First-principles data

GFN1-xTB (tight binding) run on In4NPAs2 in P-4m2 (remark: without LO-TO splitting) finished: highest optical phonon frequency at Γ = 370 cm⁻¹
optB86b-vdW run on Al2In in I4/mmm (remark: doubtful) finished: mean Fermi speed = 11.31 10⁵ m/s